formula & space group & case & theory & remark & result & expt. \\
\hline
ZrNb$_{2}$Si$_{2}$C$_{5}$ & P3m1 & P3m1 atomic arrangement with 30% mixed pairs & DFT-r2SCAN & - & mass density 4.990 g/cm^3; mean nearest-neighbour distance 1.982 Å; a 3.301 Å; lattice parameter c 27.73 Å & - \\
Ga$_{2}$InP$_{2}$As & Pmm2 & - & AM05 & doubtful: it includes the strain energy of another functional's geometry & heat of formation -0.3 eV atom⁻¹ & - \\
LaYbSe$_{2}$S & Cmc2$_{1}$ & +2.25% [010] uniaxial strain & DFT-r2SCAN & - & average volume per atom 26 A^3/atom & - \\
LaDyCu$_{2}$Si$_{2}$ & P-3m1 & - & DFT-PBEsol & - & mass density 6.954 g/cm^3; mean nearest-neighbour distance 2.618 Å; a 4.148 Å; lattice parameter c 7.765 Å; average of the 12 shortest interatomic distances from the Dy site 2.987 Å & - \\
RuFe3Zn4 & P4/mmm & - & PBEsol+DMFT & - & largest persistent d-electron local moment in the paramagnet 2.075 μ_B; largest instantaneous d-shell magnetic moment 2.400 μ_B & - \\
Ge2Sn3C3 & Pm & +1.5% uniaxial strain along [100] & LAK & - & average volume per atom 19 A^3/atom & - \\
Ti$_{2}$Nb$_{2}$CrN$_{5}$ & R-3m & R-3m atomic arrangement with 43% mixed pairs & DFT-r2SCAN & doubtful & average volume per atom 10 A^3/atom & - \\
Mn$_{5}$FeC$_{2}$ & Pmn2$_{1}$ & P = 2 GPa & SevenNet-l3i5 (machine-learned potential) & - & average volume per atom 9 A^3/atom & - \\
MoRh$_{2}$ & I4/mmm & - & DFT-PBEsol & - & elastic stiffness coefficient c$_{13}$ 208.8 GPa; elastic stiffness coefficient c$_{33}$ 450.7 GPa; elastic stiffness coefficient c$_{44}$ 174.2 GPa; ν (Hill average) 0.288; longitudinal sound speed in the polycrystalline material 6.281 km/s; polycrystalline transverse sound velocity 3.426 km/s & - \\
rhombohedral BiFeO3 & R3c & - & DFT-HSE06 & - & a 5.577 Å; lattice parameter c 13.98 Å; mass density 8.276 g/cm^3; mean nearest-neighbour distance 2.002 Å; shortest Bi–X distance (X in the first shell) 2.234 Å; maximum first-shell Bi–neighbour separation r$_{max}$ 2.551 Å & a = 5.578, c = 13.868 Å (rhombohedrally distorted perovskite, hexagonal setting), density 8.4 g/cm³ \\
Na2LiFeH6 & P-3m1 & spins up-up-down & DFT-HSE06 & - & largest on-site spin moment 1.147 μ_B & - \\
Na2MgBr2Cl2 & I4/mmm & - & DFT-PBEsol & - & harmonic average of the effective mass of holes over crystal directions 1.370 m0 & - \\